(211) twin boundary in θ-CuAl₂ with Zn at the Al site, solute coverage 1.36 atoms/nm² by r²SCAN (remark: may include another fault beside the boundary) -> minimum Zn-Cu distance 2.45 Å, minimum Zn-Al distance 2.54 Å, Bader charge on the zinc solute -0.48 e, expansion normal to the boundary relative to the clean boundary -0.01 Å
fcc Cu with Zn at its Σ27 (115)[11̄0] symmetric tilt grain boundary, on Cu sites, solute coverage 1.0 atoms/nm² by r²SCAN (remark: may depend on the cell's size) -> minimum Zn-Cu distance 2.54 Å, Bader charge on the zinc solute 0.27 e, expansion normal to the boundary relative to the clean boundary 0.02 Å